compound; space group; theory; mean atomic volume [Å³ per atom]
InSbSTe2; C2/m, No. 12; HSE06+D3(BJ); 27.2